Computed values

Within DFT-r2SCAN, a random alloy of Cu0.75Ag0.25CrSe2 (space group R3m) is found to have an E_mix of 14.5 meV atom⁻¹, an interaction parameter Ω of 0.310 eV per shared site, a net magnetic spin moment μ_spin of 0.00 Bohr magnetons per atom, a density of 6.01 g/cm3 and a relative volume deviation from Vegard's law of 0.2 %.